Calculated properties

Crystal  Space group  Case  Functional  Average linear-response Hubbard U (r2SCAN) [eV]  r2SCAN linear-response inter-site V averaged over the ligands [eV]
CuCl2  I-42d  element: Cu  r2SCAN+U+V  5.53  0.12
KVMoF6  Cm  element: V  r2SCAN+U+V  6.54  1.95
Mn2CrF6  P4_2/mnm  element: Cr  r2SCAN+U+V  6.07  1.43
CoMnS2  Pmc2_1  element: Co  r2SCAN+U+V  5.72  0.31
Mn2(OH)3I  P2_1/m  -  r2SCAN+U+V  5.19  0.40
LiMnScSe3  P6_322  element: Mn  r2SCAN+U+V  4.81  0.11